Computed values

orthorhombic TiSi2 (Cmcm), disorder due to antisite defects, long-range atomic order 0.75, ordered limit 1, random limit 0 by PBEsol => shortest Ti–Ti distance 2.51 Å, shortest Ti–Si distance 2.44 Å, shortest Si–Si distance 2.31 Å
orthorhombic TiSi (Pnma), random distribution of Si on the Ti sublattice, defect-to-lattice-site ratio 3.1:100, corresponding to 6% of the titanium positions by PBEsol => shortest Ti–Ti distance 3.09 Å, shortest Ti–Si distance 2.49 Å, shortest Si–Si distance 2.27 Å